Formula	Case	Method	Remark	Vacancy–Si distance (4 nearest Si atoms) [Å]
zinc-blende GeSi	vacancy on Ge's site, ordered model, charge +2	HSE06	from a small supercell, whose images affect the defect strongly; a lower structure may have been missed; this charge state may not be the stable one	2.47